ZnY2Pd3 [P4/mmm, tetragonal], -2% isotropic strain within the (001) plane by HSE (remark: doubtful: the k-mesh, or the interpolation on it, may be too coarse) => electronic DOS in a window of about ±0.2 eV centered on the Fermi energy 0.443 states/eV per atom, E_strain 5.882 meV/atom, average in-plane normal stress (+ tensile, − compressive) -2.438 GPa